Computed values

Task: estimate the transition-state theory on ωB97M(2)//PBE0-D3(BJ) result for the gas-phase reaction SiMe2(OMe)2 + H2O → SiMe(OH)(OMe)2 + CH4 (remark: not checked against measurements; the barrier from the reactants' complex may be much higher).
Answer: log10 of the rate per molecule in s⁻¹ under 100 Pa of the co-reactant (200 °C) -18.5, log10 of the rate per molecule in s⁻¹ under 100 Pa of the co-reactant (300 °C) -15.0 and log10 of the rate per molecule in s⁻¹ under 100 Pa of the co-reactant (400 °C) -12.5

Task: estimate the transition-state theory on ωB97M(2)//PBE0-D3(BJ) result for the gas-phase reaction Ga(hfac)3 + H2O → Ga(OH)(hfac)2 + Hhfac (hfac: hexafluoroacetylacetonato) (remark: not checked against measurements; the saddle lies below the separated products; the barrier from the reactants' complex may be much higher).
Answer: log10 of the rate per molecule in s⁻¹ under 100 Pa of the co-reactant (200 °C) -6.4, log10 of the rate per molecule in s⁻¹ under 100 Pa of the co-reactant (300 °C) -4.9 and log10 of the rate per molecule in s⁻¹ under 100 Pa of the co-reactant (400 °C) -3.9

Q: What does transition-state theory on CCSD(T)//PBE0-D3(BJ) give for the gas-phase reaction AlMe3 + NH3 → AlMe2(NH2) + CH4 (remark: not checked against measurements; the barrier from the reactants' complex may be much higher)?
A: The log10 of the rate per molecule in s⁻¹ under 100 Pa of the co-reactant (200 °C) is -0.1, the log10 of the rate per molecule in s⁻¹ under 100 Pa of the co-reactant (300 °C) is 0.4 and the log10 of the rate per molecule in s⁻¹ under 100 Pa of the co-reactant (400 °C) is 0.8.

Task: estimate the transition-state theory on ωB97M-V//PBE0-D3(BJ) result for the gas-phase reaction Ge(NEt2)4 + H2O → Ge(NEt2)3(OH) + HNEt2 (remark: not checked against measurements; the barrier from the reactants' complex may be much higher).
Answer: log10 of the rate per molecule in s⁻¹ under 100 Pa of the co-reactant (200 °C) -7.6, log10 of the rate per molecule in s⁻¹ under 100 Pa of the co-reactant (300 °C) -6.0 and log10 of the rate per molecule in s⁻¹ under 100 Pa of the co-reactant (400 °C) -4.8

Q: What does transition-state theory on PBE0-D3(BJ)//ωB97M-V give for the gas-phase reaction In(acac)3 + NH3 → In(NH2)(acac)2 + Hacac (acac: acetylacetonato) (remark: not checked against measurements; the saddle lies below the separated products; the barrier from the reactants' complex may be much higher)?
A: The log10 of the rate per molecule in s⁻¹ under 100 Pa of the co-reactant (200 °C) is -5.1, the log10 of the rate per molecule in s⁻¹ under 100 Pa of the co-reactant (300 °C) is -3.8 and the log10 of the rate per molecule in s⁻¹ under 100 Pa of the co-reactant (400 °C) is -2.9.

Task: estimate the transition-state theory on ωB97M(2)//PBE0-D3(BJ) result for the gas-phase reaction NiCp2 + H2 → NiCpH + CpH (remark: not checked against measurements; oxidative addition wasn't searched).
Answer: log10 of the rate per molecule in s⁻¹ under 100 Pa of the co-reactant (200 °C) -15.9, log10 of the rate per molecule in s⁻¹ under 100 Pa of the co-reactant (300 °C) -12.2 and log10 of the rate per molecule in s⁻¹ under 100 Pa of the co-reactant (400 °C) -9.7

Task: estimate the transition-state theory on ωB97M(2)//PBE0-D3(BJ) result for the gas-phase reaction BMe3 + H2O → BMe2(OH) + CH4 (remark: not checked against measurements; the barrier from the reactants' complex may be much higher).
Answer: log10 of the rate per molecule in s⁻¹ under 100 Pa of the co-reactant (200 °C) -8.3, log10 of the rate per molecule in s⁻¹ under 100 Pa of the co-reactant (300 °C) -6.4 and log10 of the rate per molecule in s⁻¹ under 100 Pa of the co-reactant (400 °C) -5.1

Task: estimate the transition-state theory on CCSD(T)//PBE0-D3(BJ) result for the gas-phase reaction ZrH4 + H2S → ZrH3(SH) + H2 (remark: not checked against measurements; the reactants first form a complex; the barrier from the reactants' complex may be much higher).
Answer: log10 of the rate per molecule in s⁻¹ under 100 Pa of the co-reactant (300 °C) 6.5 and log10 of the rate per molecule in s⁻¹ under 100 Pa of the co-reactant (400 °C) 6.3